Relaxed structures from a DFT study of the reaction O-H* + O-In(OH)2* → (O)2In(OH)* + H2O (condensation; following O-H* + InMe3 → O-InMe2* + CH4 and then O-InMe2* + H2O → O-InMe(OH)* + CH4 and then O-InMe(OH)* + H2O → O-In(OH)2* + CH4; the grafted In is bonded to one O and one OH of the surface) on amorphous SiO2 with 4.1 OH per nm²

They can include metastable forms, forms that only their symmetry keeps from distorting, and reference structures, such as a clean host or a free molecule. Many lattices were held, and may come from another functional. Learned potentials proposed many of the starting structures, and made any amorphous part.

A slab (13 H, 1 In, 62 O and 29 Si atoms), relaxed in r2SCAN+rVV10 with the first 34 atoms held:
105
Lattice="12.0481 0 0 -0.1842 12.0409 0 0 0 25" pbc="T T F"
H 6.495 8.504 6
H 1.397 2.37 6.221
H 5.891 4.253 6.189
H 11.44 11.547 6.236
O 0.269 11.59 6.618
O 0.771 2.226 6.933
O 8.161 3.645 7.092
H 10.634 4.226 7.212
Si 6.606 3.958 7.436
Si 6.571 8.685 7.449
Si 0.771 0.764 7.654
O 7.192 10.182 7.744
H 2.94 4.14 7.884
Si 9.444 3.98 8.027
O 5.941 2.668 8.148
O 7.549 7.546 8.092
O 5.076 8.57 8.086
O 2.237 0.405 8.21
O 6.488 5.182 8.481
O 9.145 0.083 8.704
O 11.695 0.874 8.784
O 9.067 5.368 8.81
O 3.884 10.753 8.875
O 9.703 2.679 8.951
Si 7.654 6.183 8.968
Si 7.948 10.878 9
Si 3.326 0.06 9.346
Si 10.2 1.178 9.301
Si 4.285 9.267 9.312
O 8.806 9.659 9.647
O 2.968 8.441 9.835
O 6.863 11.426 10.101
O 5.329 9.28 10.562
O 2.308 11.819 10.685
Si 3.009 4.298 9.33
O 3.003 5.893 9.461
O 4.471 1.165 9.661
Si 5.36 2.519 9.665
O 4.381 3.751 9.989
O 1.805 3.586 10.152
O 7.333 6.413 10.541
Si 2.845 7.021 10.577
O 6.534 2.632 10.793
O 10.346 1.093 10.903
Si 9.194 9.478 11.218
O 1.405 6.792 11.286
O 10.678 10.011 11.497
O 11.735 3.271 11.557
O 4.135 7.027 11.577
Si 1.305 3.318 11.675
O 9.002 7.966 11.725
Si 7.103 11.494 11.704
O 9.049 3.183 11.773
Si 10.458 2.361 11.914
Si 4.959 8.399 11.911
O 7.958 0.869 12.037
Si 7.611 2.443 11.989
Si 7.66 7.081 11.972
Si 2.014 0.29 12.139
O 8.179 10.37 12.11
O 1.962 1.922 12.223
O 0.331 11.806 12.366
O 6.408 7.994 12.488
O 1.701 4.58 12.641
O 5.854 11.333 12.719
Si 1.173 6.127 12.759
Si 11.448 10.573 12.799
O 3.971 9.261 12.851
O 7.949 6.053 13.185
O 11.711 6.164 13.349
O 0.27 9.325 13.324
O 2.758 11.626 13.272
O 10.718 1.814 13.406
O 7.118 2.781 13.497
O 1.975 7.176 13.722
O 10.412 11.215 13.906
Si 3.364 10.275 13.958
Si 1.171 8.453 14.368
Si 5.935 11.3 14.371
Si 10.291 0.684 14.471
H 8.01 10.458 14.499
Si 8.24 6.495 14.737
O 8.734 0.931 14.794
Si 7.383 1.856 14.828
O 9.727 7.135 14.82
O 6.2 0.767 14.922
Si 11.243 6.545 14.893
O 2.278 9.508 14.888
O 7.129 10.306 14.863
O 4.564 10.694 14.939
H 7.07 8.418 15.129
O 7.132 7.473 15.346
O 0.134 7.799 15.416
H 7.727 4.353 15.705
O 8.315 5.169 15.701
O 11.361 5.283 15.85
O 11.065 0.92 15.882
H 11.963 0.602 16.001
O 7.403 2.843 16.093
H 8.23 2.731 16.724
H 10.158 2.261 17.06
In 9.944 4.833 17.226
O 9.503 2.866 17.441
H 9.938 6.882 18.664
O 9.609 5.987 18.797

A slab (13 H, 1 In, 62 O and 29 Si atoms), relaxed in r2SCAN+rVV10 with the first 34 atoms held:
105
Lattice="12.0481 0 0 -0.1842 12.0409 0 0 0 25" pbc="T T F"
H 6.495 8.504 6
H 1.397 2.37 6.221
H 5.891 4.253 6.189
H 11.44 11.547 6.236
O 0.269 11.59 6.618
O 0.771 2.226 6.933
O 8.161 3.645 7.092
H 10.634 4.226 7.212
Si 6.606 3.958 7.436
Si 6.571 8.685 7.449
Si 0.771 0.764 7.654
O 7.192 10.182 7.744
H 2.94 4.14 7.884
Si 9.444 3.98 8.027
O 5.941 2.668 8.148
O 7.549 7.546 8.092
O 5.076 8.57 8.086
O 2.237 0.405 8.21
O 6.488 5.182 8.481
O 9.145 0.083 8.704
O 11.695 0.874 8.784
O 9.067 5.368 8.81
O 3.884 10.753 8.875
O 9.703 2.679 8.951
Si 7.654 6.183 8.968
Si 7.948 10.878 9
Si 3.326 0.06 9.346
Si 10.2 1.178 9.301
Si 4.285 9.267 9.312
O 8.806 9.659 9.647
O 2.968 8.441 9.835
O 6.863 11.426 10.101
O 5.329 9.28 10.562
O 2.308 11.819 10.685
Si 3.009 4.298 9.33
O 3.002 5.893 9.462
O 4.471 1.165 9.662
Si 5.36 2.52 9.665
O 4.381 3.752 9.988
O 1.805 3.586 10.153
O 7.332 6.412 10.542
Si 2.844 7.021 10.578
O 6.533 2.632 10.795
O 10.346 1.092 10.903
Si 9.194 9.476 11.218
O 1.405 6.792 11.288
O 10.678 10.009 11.496
O 11.735 3.271 11.557
O 4.134 7.028 11.577
Si 1.305 3.319 11.675
O 9.001 7.965 11.724
Si 7.104 11.494 11.703
O 9.049 3.183 11.772
Si 10.457 2.361 11.913
Si 4.96 8.399 11.911
O 7.959 0.868 12.038
Si 7.612 2.443 11.989
Si 7.659 7.079 11.972
Si 2.014 0.29 12.138
O 8.179 10.37 12.11
O 1.961 1.923 12.224
O 0.329 11.807 12.363
O 6.408 7.994 12.488
O 1.7 4.58 12.642
O 5.855 11.335 12.718
Si 1.174 6.127 12.761
Si 11.449 10.572 12.797
O 3.972 9.263 12.85
O 7.947 6.051 13.187
O 0.277 9.326 13.319
O 2.757 11.628 13.272
O 10.718 1.813 13.405
O 11.713 6.163 13.354
O 7.123 2.78 13.499
O 1.978 7.176 13.723
O 10.413 11.212 13.903
Si 3.366 10.277 13.957
Si 1.174 8.454 14.366
Si 5.937 11.3 14.371
Si 10.295 0.68 14.468
H 8.008 10.445 14.49
Si 8.24 6.499 14.737
O 8.739 0.93 14.797
Si 7.388 1.854 14.829
O 9.725 7.141 14.813
O 6.205 0.765 14.925
Si 11.241 6.554 14.895
O 2.28 9.509 14.888
O 7.128 10.301 14.86
O 4.565 10.697 14.938
H 7.068 8.419 15.133
O 7.125 7.472 15.343
O 0.135 7.805 15.413
H 7.732 4.36 15.705
O 8.319 5.174 15.706
O 11.076 0.916 15.876
O 11.356 5.292 15.853
H 11.969 0.583 15.991
O 7.411 2.842 16.094
H 8.235 2.722 16.725
H 10.158 2.238 17.068
In 9.951 4.823 17.219
O 9.508 2.848 17.452
O 9.677 6.05 18.748
H 9.255 5.604 19.49

A slab (13 H, 1 In, 62 O and 29 Si atoms), relaxed in r2SCAN+rVV10 with the first 34 atoms held:
105
Lattice="12.0481 0 0 -0.1842 12.0409 0 0 0 25" pbc="T T F"
H 6.495 8.504 6
H 1.397 2.37 6.221
H 5.891 4.253 6.189
H 11.44 11.547 6.236
O 0.269 11.59 6.618
O 0.771 2.226 6.933
O 8.161 3.645 7.092
H 10.634 4.226 7.212
Si 6.606 3.958 7.436
Si 6.571 8.685 7.449
Si 0.771 0.764 7.654
O 7.192 10.182 7.744
H 2.94 4.14 7.884
Si 9.444 3.98 8.027
O 5.941 2.668 8.148
O 7.549 7.546 8.092
O 5.076 8.57 8.086
O 2.237 0.405 8.21
O 6.488 5.182 8.481
O 9.145 0.083 8.704
O 11.695 0.874 8.784
O 9.067 5.368 8.81
O 3.884 10.753 8.875
O 9.703 2.679 8.951
Si 7.654 6.183 8.968
Si 7.948 10.878 9
Si 3.326 0.06 9.346
Si 10.2 1.178 9.301
Si 4.285 9.267 9.312
O 8.806 9.659 9.647
O 2.968 8.441 9.835
O 6.863 11.426 10.101
O 5.329 9.28 10.562
O 2.308 11.819 10.685
Si 3.004 4.298 9.329
O 3.005 5.894 9.457
O 4.473 1.163 9.661
Si 5.356 2.521 9.663
O 4.374 3.749 9.989
O 1.796 3.594 10.152
O 7.332 6.412 10.543
Si 2.846 7.021 10.574
O 6.53 2.645 10.79
O 10.341 1.09 10.903
Si 9.197 9.482 11.219
O 1.404 6.792 11.279
O 10.681 10.009 11.501
O 11.732 3.264 11.564
O 4.133 7.028 11.577
Si 1.301 3.316 11.675
O 8.999 7.969 11.727
Si 7.103 11.493 11.704
O 9.048 3.185 11.769
Si 10.454 2.353 11.923
Si 4.956 8.401 11.911
O 7.945 0.874 12.03
Si 7.61 2.449 11.979
Si 7.658 7.086 11.969
Si 2.013 0.291 12.139
O 8.18 10.372 12.109
O 1.969 1.924 12.217
O 0.329 11.809 12.356
O 6.404 7.992 12.493
O 1.696 4.58 12.641
O 5.858 11.328 12.724
Si 1.174 6.127 12.75
Si 11.449 10.58 12.804
O 3.972 9.262 12.853
O 7.948 6.057 13.188
O 11.707 6.169 13.336
O 0.279 9.327 13.316
O 2.761 11.625 13.266
O 10.697 1.814 13.415
O 7.119 2.787 13.494
O 1.971 7.173 13.72
O 10.414 11.213 13.905
Si 3.361 10.279 13.958
Si 1.176 8.46 14.361
Si 5.93 11.298 14.374
Si 10.307 0.675 14.496
H 8.016 10.501 14.574
Si 8.245 6.499 14.733
O 8.716 0.892 14.758
Si 7.39 1.83 14.796
O 9.729 7.137 14.825
O 6.185 0.771 14.921
Si 11.25 6.56 14.873
O 2.287 9.499 14.891
O 7.121 10.307 14.882
O 4.562 10.69 14.942
H 7.063 8.407 15.135
O 7.14 7.466 15.367
O 0.138 7.802 15.41
H 7.746 4.356 15.697
O 8.336 5.166 15.704
O 11.372 5.292 15.832
O 11.122 0.843 15.868
O 7.44 2.822 16.076
H 10.766 1.527 16.469
H 8.228 2.662 16.683
In 9.978 4.813 17.183
O 9.69 2.778 17.355
H 9.651 2.524 18.285
O 9.598 5.606 18.958
H 9.808 6.544 19.007

A slab (13 H, 1 In, 62 O and 29 Si atoms), relaxed in r2SCAN+rVV10 with the first 34 atoms held:
105
Lattice="12.0481 0 0 -0.1842 12.0409 0 0 0 25" pbc="T T F"
H 6.495 8.504 6
H 1.397 2.37 6.221
H 5.891 4.253 6.189
H 11.44 11.547 6.236
O 0.269 11.59 6.618
O 0.771 2.226 6.933
O 8.161 3.645 7.092
H 10.634 4.226 7.212
Si 6.606 3.958 7.436
Si 6.571 8.685 7.449
Si 0.771 0.764 7.654
O 7.192 10.182 7.744
H 2.94 4.14 7.884
Si 9.444 3.98 8.027
O 5.941 2.668 8.148
O 7.549 7.546 8.092
O 5.076 8.57 8.086
O 2.237 0.405 8.21
O 6.488 5.182 8.481
O 9.145 0.083 8.704
O 11.695 0.874 8.784
O 9.067 5.368 8.81
O 3.884 10.753 8.875
O 9.703 2.679 8.951
Si 7.654 6.183 8.968
Si 7.948 10.878 9
Si 3.326 0.06 9.346
Si 10.2 1.178 9.301
Si 4.285 9.267 9.312
O 8.806 9.659 9.647
O 2.968 8.441 9.835
O 6.863 11.426 10.101
O 5.329 9.28 10.562
O 2.308 11.819 10.685
Si 3.004 4.298 9.329
O 3.007 5.894 9.458
O 4.474 1.163 9.661
Si 5.356 2.52 9.663
O 4.374 3.749 9.988
O 1.796 3.596 10.153
O 7.332 6.412 10.543
Si 2.848 7.021 10.575
O 6.531 2.644 10.788
O 10.342 1.091 10.903
Si 9.197 9.481 11.219
O 1.406 6.792 11.281
O 10.68 10.01 11.501
O 11.732 3.265 11.564
O 4.135 7.028 11.578
Si 1.301 3.316 11.676
O 9.001 7.968 11.726
Si 7.104 11.493 11.704
O 9.048 3.185 11.77
Si 10.454 2.353 11.923
Si 4.958 8.401 11.912
O 7.949 0.874 12.027
Si 7.611 2.448 11.977
Si 7.659 7.085 11.969
Si 2.013 0.292 12.139
O 8.179 10.37 12.109
O 1.969 1.925 12.217
O 0.329 11.81 12.356
O 6.406 7.992 12.493
O 1.695 4.581 12.642
O 5.86 11.33 12.725
Si 1.174 6.128 12.752
Si 11.449 10.581 12.804
O 3.974 9.262 12.854
O 7.949 6.055 13.188
O 11.707 6.171 13.338
O 0.278 9.327 13.315
O 2.762 11.626 13.267
O 10.699 1.813 13.415
O 7.113 2.784 13.489
O 1.972 7.174 13.722
O 10.413 11.213 13.904
Si 3.362 10.28 13.958
Si 1.176 8.462 14.36
Si 5.931 11.298 14.376
Si 10.305 0.675 14.495
H 8.015 10.495 14.573
Si 8.246 6.498 14.733
O 8.713 0.891 14.754
Si 7.387 1.83 14.793
O 9.727 7.142 14.822
O 6.185 0.77 14.924
Si 11.248 6.566 14.874
O 2.286 9.503 14.89
O 7.121 10.305 14.883
O 4.563 10.689 14.943
H 7.055 8.4 15.131
O 7.136 7.46 15.366
O 0.136 7.807 15.41
H 7.754 4.351 15.696
O 8.342 5.165 15.705
O 11.373 5.299 15.835
O 11.117 0.844 15.868
O 7.442 2.828 16.068
H 10.751 1.523 16.471
H 8.23 2.662 16.678
In 9.983 4.797 17.179
O 9.68 2.76 17.343
H 9.648 2.513 18.275
O 9.618 5.506 18.991
H 9.954 6.396 19.135

A slab (13 H, 1 In, 62 O and 29 Si atoms), relaxed in r2SCAN+rVV10 with the first 34 atoms held:
105
Lattice="12.0481 0 0 -0.1842 12.0409 0 0 0 25" pbc="T T F"
H 6.495 8.504 6
H 1.397 2.37 6.221
H 5.891 4.253 6.189
H 11.44 11.547 6.236
O 0.269 11.59 6.618
O 0.771 2.226 6.933
O 8.161 3.645 7.092
H 10.634 4.226 7.212
Si 6.606 3.958 7.436
Si 6.571 8.685 7.449
Si 0.771 0.764 7.654
O 7.192 10.182 7.744
H 2.94 4.14 7.884
Si 9.444 3.98 8.027
O 5.941 2.668 8.148
O 7.549 7.546 8.092
O 5.076 8.57 8.086
O 2.237 0.405 8.21
O 6.488 5.182 8.481
O 9.145 0.083 8.704
O 11.695 0.874 8.784
O 9.067 5.368 8.81
O 3.884 10.753 8.875
O 9.703 2.679 8.951
Si 7.654 6.183 8.968
Si 7.948 10.878 9
Si 3.326 0.06 9.346
Si 10.2 1.178 9.301
Si 4.285 9.267 9.312
O 8.806 9.659 9.647
O 2.968 8.441 9.835
O 6.863 11.426 10.101
O 5.329 9.28 10.562
O 2.308 11.819 10.685
Si 3.009 4.3 9.33
O 3.005 5.895 9.461
O 4.472 1.164 9.66
Si 5.358 2.519 9.663
O 4.38 3.751 9.989
O 1.802 3.595 10.154
O 7.335 6.414 10.542
Si 2.846 7.022 10.579
O 6.535 2.632 10.788
O 10.346 1.091 10.903
Si 9.197 9.473 11.217
O 1.406 6.792 11.289
O 10.682 10.007 11.484
O 11.738 3.267 11.561
O 4.135 7.029 11.58
Si 1.307 3.319 11.677
O 9.004 7.963 11.727
Si 7.108 11.493 11.701
O 9.053 3.185 11.763
Si 10.459 2.357 11.917
Si 4.963 8.4 11.912
O 7.96 0.869 12.038
Si 7.618 2.445 11.975
Si 7.662 7.075 11.978
Si 2.015 0.293 12.14
O 8.18 10.367 12.108
O 1.972 1.926 12.219
O 0.327 11.818 12.356
O 6.411 7.996 12.489
O 1.698 4.581 12.647
O 5.86 11.338 12.719
Si 1.174 6.128 12.762
Si 11.447 10.582 12.786
O 3.978 9.264 12.853
O 7.939 6.041 13.187
O 0.287 9.338 13.299
O 2.765 11.628 13.265
O 10.704 1.819 13.412
O 11.71 6.157 13.356
O 7.123 2.782 13.487
O 1.968 7.179 13.729
O 10.388 11.21 13.87
Si 3.368 10.282 13.957
Si 1.174 8.473 14.355
Si 5.942 11.293 14.368
Si 10.31 0.668 14.475
H 8.011 10.431 14.451
O 8.743 0.942 14.807
Si 7.386 1.844 14.798
Si 8.216 6.449 14.757
O 9.703 7.141 14.805
O 6.211 0.758 14.934
Si 11.227 6.589 14.875
O 2.287 9.509 14.888
O 7.143 10.306 14.855
O 4.572 10.694 14.939
H 7.066 8.397 15.09
O 7.12 7.465 15.351
O 0.118 7.836 15.398
O 8.253 5.145 15.715
O 11.194 0.767 15.82
H 7.524 3.791 15.88
O 11.354 5.358 15.895
O 7.397 2.81 16.102
H 10.953 1.466 16.439
H 8.668 2.619 16.985
In 9.79 4.99 17.087
O 9.579 2.801 17.408
H 9.484 2.706 18.367
O 9.586 5.129 19.055
H 9.886 5.959 19.437

A slab (11 H, 1 In, 61 O and 29 Si atoms), relaxed in r2SCAN+rVV10 with the first 34 atoms held:
102
Lattice="12.0481 0 0 -0.1842 12.0409 0 0 0 25" pbc="T T F"
H 6.495 8.504 6
H 1.397 2.37 6.221
H 5.891 4.253 6.189
H 11.44 11.547 6.236
O 0.269 11.59 6.618
O 0.771 2.226 6.933
O 8.161 3.645 7.092
H 10.634 4.226 7.212
Si 6.606 3.958 7.436
Si 6.571 8.685 7.449
Si 0.771 0.764 7.654
O 7.192 10.182 7.744
H 2.94 4.14 7.884
Si 9.444 3.98 8.027
O 5.941 2.668 8.148
O 7.549 7.546 8.092
O 5.076 8.57 8.086
O 2.237 0.405 8.21
O 6.488 5.182 8.481
O 9.145 0.083 8.704
O 11.695 0.874 8.784
O 9.067 5.368 8.81
O 3.884 10.753 8.875
O 9.703 2.679 8.951
Si 7.654 6.183 8.968
Si 7.948 10.878 9
Si 3.326 0.06 9.346
Si 10.2 1.178 9.301
Si 4.285 9.267 9.312
O 8.806 9.659 9.647
O 2.968 8.441 9.835
O 6.863 11.426 10.101
O 5.329 9.28 10.562
O 2.308 11.819 10.685
Si 3.013 4.296 9.331
O 3.015 5.892 9.458
O 4.474 1.162 9.661
Si 5.361 2.517 9.665
O 4.384 3.748 9.992
O 1.809 3.586 10.156
O 7.327 6.411 10.54
Si 2.85 7.019 10.574
O 6.533 2.625 10.801
O 10.347 1.084 10.904
Si 9.201 9.466 11.213
O 1.407 6.785 11.272
O 10.694 9.979 11.479
O 11.738 3.256 11.561
O 4.135 7.029 11.579
Si 1.307 3.309 11.677
O 9.002 7.956 11.714
Si 7.111 11.489 11.703
O 9.057 3.181 11.764
Si 10.461 2.347 11.918
Si 4.96 8.402 11.913
O 7.97 0.862 12.042
Si 7.625 2.436 11.981
Si 7.655 7.081 11.972
Si 2.011 0.28 12.143
O 8.184 10.362 12.105
O 1.963 1.914 12.224
O 0.328 11.791 12.355
O 6.412 8.01 12.481
O 1.688 4.575 12.643
Si 1.162 6.123 12.742
O 5.862 11.351 12.724
Si 11.45 10.552 12.786
O 3.981 9.263 12.86
O 7.92 6.066 13.194
O 11.689 6.176 13.304
O 0.271 9.311 13.335
O 2.753 11.612 13.273
O 10.692 1.824 13.425
O 7.163 2.765 13.509
O 1.967 7.159 13.715
O 10.377 11.189 13.845
Si 3.359 10.268 13.968
Si 1.169 8.433 14.373
Si 5.938 11.302 14.374
Si 10.354 0.638 14.483
H 8.017 10.457 14.463
O 8.786 0.91 14.838
Si 7.442 1.816 14.812
Si 8.191 6.529 14.756
Si 11.192 6.558 14.839
O 9.695 7.167 14.767
O 2.287 9.477 14.895
O 7.144 10.321 14.856
O 4.565 10.707 14.942
O 6.236 0.765 14.955
H 7.076 8.499 15.09
O 7.103 7.557 15.324
O 0.129 7.748 15.409
O 8.133 5.225 15.708
O 11.281 0.726 15.784
O 11.263 5.245 15.759
H 7.241 3.735 15.92
O 7.553 2.816 16.099
In 9.699 4.144 16.343
H 11.059 1.39 16.472
O 10.263 2.623 17.483
H 9.476 2.147 17.777

A slab (11 H, 1 In, 61 O and 29 Si atoms), relaxed in r2SCAN+rVV10 with the first 34 atoms held:
102
Lattice="12.0481 0 0 -0.1842 12.0409 0 0 0 25" pbc="T T F"
H 6.495 8.504 6
H 1.397 2.37 6.221
H 5.891 4.253 6.189
H 11.44 11.547 6.236
O 0.269 11.59 6.618
O 0.771 2.226 6.933
O 8.161 3.645 7.092
H 10.634 4.226 7.212
Si 6.606 3.958 7.436
Si 6.571 8.685 7.449
Si 0.771 0.764 7.654
O 7.192 10.182 7.744
H 2.94 4.14 7.884
Si 9.444 3.98 8.027
O 5.941 2.668 8.148
O 7.549 7.546 8.092
O 5.076 8.57 8.086
O 2.237 0.405 8.21
O 6.488 5.182 8.481
O 9.145 0.083 8.704
O 11.695 0.874 8.784
O 9.067 5.368 8.81
O 3.884 10.753 8.875
O 9.703 2.679 8.951
Si 7.654 6.183 8.968
Si 7.948 10.878 9
Si 3.326 0.06 9.346
Si 10.2 1.178 9.301
Si 4.285 9.267 9.312
O 8.806 9.659 9.647
O 2.968 8.441 9.835
O 6.863 11.426 10.101
O 5.329 9.28 10.562
O 2.308 11.819 10.685
Si 3.005 4.295 9.324
O 3.01 5.891 9.457
O 4.472 1.166 9.663
Si 5.354 2.525 9.662
O 4.372 3.753 9.986
O 1.801 3.567 10.134
O 7.324 6.402 10.542
Si 2.845 7.02 10.57
O 6.52 2.674 10.79
O 10.379 1.111 10.898
Si 9.168 9.486 11.235
O 1.398 6.781 11.258
O 11.734 3.303 11.548
O 4.121 7.04 11.586
O 10.64 10.004 11.592
O 9.049 3.225 11.749
Si 1.305 3.304 11.657
O 8.983 7.966 11.716
Si 7.102 11.528 11.71
O 8.011 0.898 11.898
Si 10.452 2.395 11.883
Si 4.957 8.406 11.916
Si 7.621 2.454 11.954
Si 7.647 7.08 11.966
Si 1.995 0.268 12.135
O 8.14 10.371 12.122
O 1.93 1.9 12.217
O 0.323 11.751 12.33
O 6.401 7.993 12.486
O 1.727 4.56 12.615
Si 1.177 6.098 12.721
O 5.883 11.48 12.781
O 4.017 9.286 12.883
Si 11.478 10.534 12.865
O 7.931 6.073 13.2
O 11.708 6.125 13.285
O 2.71 11.592 13.279
O 10.688 1.85 13.384
O 0.258 9.26 13.395
O 7.145 2.712 13.481
O 1.994 7.125 13.693
Si 3.346 10.268 13.984
O 10.579 11.233 14.054
Si 10.278 0.698 14.426
Si 1.181 8.36 14.399
Si 5.901 11.4 14.44
O 8.671 0.65 14.52
Si 8.237 6.58 14.731
H 7.945 10.617 14.743
Si 7.52 1.802 14.806
Si 11.211 6.423 14.838
O 9.75 7.134 14.783
O 2.295 9.426 14.903
O 7.041 10.335 14.93
O 4.509 10.794 14.959
O 6.238 0.842 15.077
H 7.075 8.537 15.093
O 7.16 7.594 15.325
O 0.178 7.596 15.426
H 7.517 4.593 15.657
O 11.18 5.056 15.66
O 8.223 5.259 15.723
O 10.886 1.361 15.801
O 8.025 2.743 15.975
In 9.816 3.722 16.36
H 10.744 0.996 16.682
O 10.272 3.048 18.176
H 11.047 3.496 18.533

A slab (11 H, 1 In, 61 O and 29 Si atoms), relaxed in r2SCAN+rVV10 with the first 34 atoms held:
102
Lattice="12.0481 0 0 -0.1842 12.0409 0 0 0 25" pbc="T T F"
H 6.495 8.504 6
H 1.397 2.37 6.221
H 5.891 4.253 6.189
H 11.44 11.547 6.236
O 0.269 11.59 6.618
O 0.771 2.226 6.933
O 8.161 3.645 7.092
H 10.634 4.226 7.212
Si 6.606 3.958 7.436
Si 6.571 8.685 7.449
Si 0.771 0.764 7.654
O 7.192 10.182 7.744
H 2.94 4.14 7.884
Si 9.444 3.98 8.027
O 5.941 2.668 8.148
O 7.549 7.546 8.092
O 5.076 8.57 8.086
O 2.237 0.405 8.21
O 6.488 5.182 8.481
O 9.145 0.083 8.704
O 11.695 0.874 8.784
O 9.067 5.368 8.81
O 3.884 10.753 8.875
O 9.703 2.679 8.951
Si 7.654 6.183 8.968
Si 7.948 10.878 9
Si 3.326 0.06 9.346
Si 10.2 1.178 9.301
Si 4.285 9.267 9.312
O 8.806 9.659 9.647
O 2.968 8.441 9.835
O 6.863 11.426 10.101
O 5.329 9.28 10.562
O 2.308 11.819 10.685
Si 3.001 4.298 9.32
O 3.003 5.895 9.436
O 4.466 1.165 9.655
Si 5.345 2.522 9.658
O 4.368 3.754 9.985
O 1.791 3.581 10.125
O 7.327 6.44 10.529
Si 2.846 7.014 10.558
O 6.498 2.628 10.798
O 10.331 1.114 10.903
O 1.395 6.774 11.245
Si 9.181 9.509 11.238
O 11.715 3.305 11.515
Si 1.29 3.313 11.646
O 4.136 7.012 11.558
O 10.62 10.099 11.619
O 8.984 3.22 11.714
O 9.011 7.987 11.724
Si 7.074 11.5 11.708
Si 10.408 2.424 11.86
Si 4.967 8.38 11.907
O 7.93 0.875 12.046
Si 7.573 2.448 11.989
Si 7.684 7.083 11.961
Si 2.01 0.282 12.143
O 8.127 10.361 12.12
O 1.939 1.918 12.202
O 0.334 11.803 12.406
O 6.404 7.942 12.517
O 1.719 4.569 12.608
Si 1.179 6.113 12.719
O 5.823 11.322 12.716
O 3.971 9.231 12.848
Si 11.395 10.654 12.931
O 8.044 5.989 13.086
O 11.731 6.087 13.341
O 2.766 11.605 13.259
O 10.604 1.953 13.372
O 7.06 2.779 13.496
O 0.122 9.349 13.488
O 1.942 7.209 13.66
Si 3.348 10.246 13.949
O 10.451 11.398 14.06
Si 1.125 8.434 14.391
Si 5.909 11.262 14.37
Si 10.284 0.89 14.553
H 8.001 10.473 14.558
Si 8.427 6.068 14.664
O 8.673 1.001 14.817
Si 7.279 1.838 14.825
O 6.118 0.739 14.91
Si 11.345 6.385 14.927
O 9.801 6.878 14.889
O 2.256 9.479 14.873
O 7.111 10.311 14.89
O 4.547 10.638 14.941
O 8.75 4.548 15.214
H 6.85 7.516 15.352
H 7.945 4.026 15.546
O 7.214 6.647 15.549
O 0.19 7.655 15.462
O 11.05 1.498 15.823
O 11.603 5.081 15.82
O 7.177 2.837 16.1
In 10.504 3.456 16.178
H 7.834 2.76 16.864
O 9.202 3.073 17.696
H 9.486 2.291 18.182

A slab (11 H, 1 In, 61 O and 29 Si atoms), relaxed in r2SCAN+rVV10 with the first 34 atoms held:
102
Lattice="12.0481 0 0 -0.1842 12.0409 0 0 0 25" pbc="T T F"
H 6.495 8.504 6
H 1.397 2.37 6.221
H 5.891 4.253 6.189
H 11.44 11.547 6.236
O 0.269 11.59 6.618
O 0.771 2.226 6.933
O 8.161 3.645 7.092
H 10.634 4.226 7.212
Si 6.606 3.958 7.436
Si 6.571 8.685 7.449
Si 0.771 0.764 7.654
O 7.192 10.182 7.744
H 2.94 4.14 7.884
Si 9.444 3.98 8.027
O 5.941 2.668 8.148
O 7.549 7.546 8.092
O 5.076 8.57 8.086
O 2.237 0.405 8.21
O 6.488 5.182 8.481
O 9.145 0.083 8.704
O 11.695 0.874 8.784
O 9.067 5.368 8.81
O 3.884 10.753 8.875
O 9.703 2.679 8.951
Si 7.654 6.183 8.968
Si 7.948 10.878 9
Si 3.326 0.06 9.346
Si 10.2 1.178 9.301
Si 4.285 9.267 9.312
O 8.806 9.659 9.647
O 2.968 8.441 9.835
O 6.863 11.426 10.101
O 5.329 9.28 10.562
O 2.308 11.819 10.685
Si 3.01 4.297 9.331
O 3.015 5.892 9.462
O 4.475 1.162 9.662
Si 5.36 2.518 9.664
O 4.381 3.747 9.992
O 1.805 3.588 10.158
O 7.328 6.409 10.541
Si 2.85 7.021 10.577
O 6.535 2.635 10.797
O 10.351 1.083 10.903
Si 9.2 9.465 11.213
O 1.408 6.786 11.277
O 10.697 9.971 11.47
O 11.738 3.252 11.57
O 4.134 7.033 11.584
Si 1.307 3.31 11.679
O 9.002 7.955 11.714
Si 7.114 11.49 11.704
O 9.063 3.181 11.773
Si 10.464 2.34 11.925
Si 4.962 8.404 11.914
O 7.978 0.866 12.018
Si 7.628 2.437 11.973
Si 7.656 7.08 11.972
Si 2.01 0.282 12.14
O 8.186 10.363 12.105
O 1.965 1.915 12.226
O 0.327 11.791 12.342
O 6.414 8.012 12.48
O 1.685 4.574 12.647
Si 1.161 6.124 12.746
O 5.873 11.371 12.74
Si 11.466 10.538 12.771
O 3.991 9.271 12.865
O 7.917 6.066 13.197
O 11.687 6.186 13.304
O 0.302 9.303 13.305
O 2.748 11.614 13.274
O 10.697 1.806 13.43
O 7.159 2.749 13.502
O 1.973 7.149 13.726
O 10.404 11.162 13.846
Si 3.358 10.273 13.969
Si 1.177 8.431 14.368
Si 5.932 11.318 14.391
Si 10.351 0.606 14.474
H 8.011 10.492 14.547
O 8.767 0.839 14.775
Si 7.465 1.794 14.794
Si 8.185 6.539 14.759
Si 11.185 6.57 14.838
O 9.687 7.179 14.765
O 2.291 9.475 14.897
O 7.121 10.322 14.881
O 4.553 10.728 14.948
O 6.232 0.781 14.983
H 7.059 8.505 15.087
O 7.09 7.563 15.322
O 0.121 7.766 15.4
O 8.126 5.241 15.72
O 11.219 0.711 15.812
O 11.256 5.262 15.76
H 7.304 3.716 15.895
O 7.684 2.816 16.057
In 9.682 4.133 16.326
H 10.944 1.363 16.495
O 10.439 2.705 17.489
H 11.307 3.004 17.795
